DFT results

Within r2SCAN+D3(BJ), alpha-oxygen [C2/m] is found to have a maximum local spin moment of 0.660 Bohr magnetons.
Within PBEsol, trigonal In<sub>4</sub>P<sub>2</sub>AsSb [P3m1] (at p = 2 GPa) is found to have a volume of 27.3 Å³ per atom.